{"formula": "monoclinic Ni10PdMn", "sg": "No. 12", "xc": "MACE-MPA-0 (machine-learned potential)", "formation enthalpy [eV/atom]": -0.02}
{"formula": "tetragonal Nb3Ti3C4N2", "sg": "No. 99", "xc": "r2SCAN", "formation enthalpy [eV/atom]": -1.12}
{"formula": "rhombohedral In3BP3As", "sg": "No. 160", "xc": "LDA", "formation enthalpy [eV/atom]": 0.07}
{"formula": "cubic GaSc3O", "sg": "No. 221", "xc": "r2SCAN", "formation enthalpy [eV/atom]": -1.66}